Simulation summary

Task: estimate the r2SCAN+rVV10 result for RbYS₂ (space group R3̄m, No. 166).
Answer: shortest Y–S bond length 2.76 angstrom and shortest Rb–S bond length 3.30 angstrom

Task: estimate the r²SCAN result for Cu₂ZnSiTe₂S₂ (space group C2, No. 5).
Answer: shortest Si–S bond length 2.18 angstrom, shortest Cu–S bond length 2.30 angstrom, shortest Zn–S bond length 2.39 angstrom and shortest Si–Te bond length 2.53 angstrom

Q: What does r2SCAN+U give for NbVO₄ (space group Cmm2, No. 35)?
A: The shortest Nb–O bond length is 1.92 angstrom and the shortest V–O bond length is 1.99 angstrom.

Q: What does r2SCAN+rVV10 give for Sc2O2BrCl (space group Pmm2)?
A: The shortest Sc–O bond length is 2.07 angstrom, the shortest Sc–Cl bond length is 2.51 angstrom and the shortest Sc–Br bond length is 2.64 angstrom.

Task: estimate the r2SCAN+U result for cubic CsFeO₂.
Answer: shortest Fe–O bond length 1.85 angstrom and shortest Cs–O bond length 3.54 angstrom

Q: What does r²SCAN give for SbP₂O₆F (space group C2/c, No. 15)?
A: The shortest P–O bond length is 1.47 angstrom, the shortest Sb–O bond length is 2.03 angstrom and the shortest Sb–F bond length is 2.22 angstrom.

Q: What does r2SCAN+U give for Sr₃Ti₂VO₉ (space group C2/m, No. 12)?
A: The shortest V–O bond length is 1.85 angstrom, the shortest Ti–O bond length is 1.93 angstrom and the shortest Sr–O bond length is 2.71 angstrom.

Task: estimate the r²SCAN result for Ag₅(PO₄)Se (space group P4/nmm, No. 129).
Answer: shortest P–O bond length 1.55 angstrom, shortest Ag–O bond length 2.36 angstrom and shortest Ag–Se bond length 2.58 angstrom

Q: What does r2SCAN+rVV10 give for ordered BaHf₀.₅Zr₀.₅S₃ (space group Fm3̄m, No. 225)?
A: The shortest Hf–S bond length is 2.49 angstrom, the shortest Zr–S bond length is 2.51 angstrom and the shortest Ba–S bond length is 3.53 angstrom.

Q: What does r²SCAN give for MgZnSeS (space group P3m1)?
A: The shortest Zn–S bond length is 2.34 angstrom, the shortest Mg–S bond length is 2.44 angstrom and the shortest Zn–Se bond length is 2.46 angstrom.

Q: What does r2SCAN+rVV10 give for CsCeS₂ (space group R3̄m, No. 166)?
A: The shortest Ce–S bond length is 2.88 angstrom and the shortest Cs–S bond length is 3.51 angstrom.

Q: What does r²SCAN give for PrZr3F15 (space group R3m)?
A: The shortest Zr–F bond length is 1.98 angstrom and the shortest Pr–F bond length is 2.36 angstrom.